Simulation summary

Crystal & Space group & Method & DOS at the Fermi level [per eV per atom] \\
\hline
LaNiPt2Al4 & R-3m & r2SCAN & 0.56 \\
Ca$_{2}$AgAl & P4/mmm & r2SCAN & 0.61 \\
ZrMnAu$_{4}$ & P4/mmm & r2SCAN & 0.39 \\
ScFe$_{2}$Ga & Pmma & r2SCAN & 0.57 \\
Sc$_{2}$CoSi & Amm2 & r2SCAN & 0.59 \\
Y$_{3}$RhAu & P2$_{1}$/c & r2SCAN & 0.73 \\
ScTaAl$_{4}$ & F$\bar{4}$3m & r2SCAN & 0.10 \\
BaMg2ZnIn & I4mm & r2SCAN & 0.61 \\
Ca2RhPt4Ge3 & P-4m2 & r2SCAN & 0.53 \\
HoAu$_{3}$ & Pmmn & r2SCAN & 0.32 \\
TiMoB$_{4}$ & Immm & r2SCAN & 0.30 \\
Ti$_{5}$Si$_{2}$Bi & I4/mcm & r2SCAN & 0.84 \\
La2Cu3Zn2 & C2/m & r2SCAN & 0.70 \\
Mg$_{2}$In$_{9}$Bi & P4/mmm & r2SCAN & 0.40 \\
VGeSi & P3$_{2}$12 & r2SCAN & 0.44 \\
YbIrIn$_{5}$ & P4/mmm & r2SCAN & 0.37 \\
BaLa$_{3}$Te$_{4}$ & Cmmm & r²SCAN+rVV10 & 0.58 \\
Y$_{2}$RhAs & Amm2 & r2SCAN & 0.12 \\
SrAuCrTe$_{3}$ & P2$_{1}$/m & r²SCAN+rVV10 & 0.051 \\
YPd$_{4}$In$_{6}$ & I$\bar{4}$2m & r2SCAN & 0.33 \\
InTi$_{4}$Se$_{8}$ & R$\bar{3}$m & r²SCAN+rVV10 & 0.37 \\
NbV4Cr5 & P4/mmm & r2SCAN & 0.97 \\
PtAg$_{2}$Au$_{9}$ & P4/mmm & r2SCAN & 0.24 \\
ordered CoAs$_{0.5}$P$_{0.5}$ & Pmn2$_{1}$ & r2SCAN & 0.32 \\